Calculated properties

| formula | symmetry | system | theory | result |
|---|---|---|---|---|
| Sn5GeSi4C2 | Cm | -2% biaxial strain in the (001) plane | DFT-r2SCAN | strain energy 11.08 meV atom⁻¹; average of the two in-plane principal stresses (tension taken as positive) -4.201 GPa |
| AlInN2 | R-3m | +3.6% biaxial strain in the (0001) plane | DFT (LDA) | strain energy 39.72 meV atom⁻¹; average of the two in-plane principal stresses (tension taken as positive) 16.51 GPa |
| Li2Rb2TeSe | Imma | +2% uniaxial strain along [001] | DFT-PBEsol | strain energy 0.777 meV atom⁻¹; uniaxial tensile stress (negative in compression) 0.423 GPa |
| TiHfSe4 | P2/m | +2% biaxial strain in the (100) plane, other dimensions held | r2SCAN+D3(BJ) | strain energy 8.398 meV atom⁻¹; average of the two in-plane principal stresses (tension taken as positive) 2.782 GPa |